First-principles data

1. InAlN$_{2}$ in P3m1, uniaxial strain ∥ [0001]: +2%: GLLB-SC theoretical bandgap 1.68 eV [experiment: Al0.5In0.5N (alloy, wurtzite, P63mc): optical gap = 2.56 eV (film, sputtered on sapphire, degenerate n-type 10^20-10^21 cm-3, Burstein-Moss shifted)]
2. InN in F-43m, -3% biaxial strain in the (001) plane: LDA elastic strain energy 13.09 meV/atom, average in-plane stress (σ$_{xx}$ + σ$_{yy}$)/2 (tensile > 0) -4.720 GPa
3. B2 LuHg: PBE elastic stiffness coefficient c$_{44}$ 39.58 GPa, Voigt-Reuss-Hill Poisson ratio ν$_{VRH}$ 0.318, polycrystalline longitudinal sound velocity 2.944 km s⁻¹, speed of sound (shear waves, polycrystal) 1.520 km s⁻¹, elastic Debye temperature θ$_{D}$ 175.0 K
4. SnSiO$_{4}$ in Cmmm: PBE (remark: doubtful: it includes the strain energy of another functional's geometry) E$_{form}$ -1.92 eV atom⁻¹
5. RuTaO$_{4}$ in Cmmm: LDA near-Fermi-level density of states (DOS, window half-width ≈ 0.2 eV) 0.653 states/eV per atom, electron spin polarization in an energy window around E$_{F}$ -40.52 %, maximum local spin moment 0.585 Bohr magnetons
6. WS2 in Fd-3m: WC near-Fermi-level density of states (DOS, window half-width ≈ 0.4 eV) 0.463 states/eV per atom
7. 4H-Ge in P6$_{3}$/mmc, +0.75% equibiaxial strain in (0001): PBE (remark: without LO-TO splitting) top zone-centre optical mode 281 cm-1 [experiment: unstrained Ge (diamond, Fd-3m): highest zone-centre phonon = 300.7 cm⁻¹ (single crystal, 298 K, Raman scattering)]
8. FeNi$_{2}$O$_{3}$ in P$\bar{3}$m1, +0.8% equibiaxial strain in (10$\bar{1}$0): r2SCAN+rVV10 (remark: not the ground state) near-Fermi-level density of states (DOS, window half-width ≈ 0.2 eV) 0.440 states/eV per atom, electron spin polarization in an energy window around E$_{F}$ -100 %, maximum local spin moment 3.733 Bohr magnetons